Simulation summary

| formula | case | method | remark | lg(k_fwd/s⁻¹) at 200 °C | lg(k_fwd/s⁻¹) at 300 °C | lg(k_fwd/s⁻¹) at 400 °C |
|---|---|---|---|---|---|---|
| reaction Ru(acac)3* → Ru(acac)2* + acac* on Al-terminated RuAl(100) precovered with 1.9 CH3CH(CH2)CH3 per nm² | 1.61 nm² cell, acac: acetylacetonate | harmonic transition-state theory on rev-vdW-DF2 | this method missed its lab check on clean surfaces' barriers; a lower path may have been missed; no saddle, and the path may rise further; may be too fast, as any rise to the separated fragments isn't counted | 4.2 | 5.9 | 7.0 |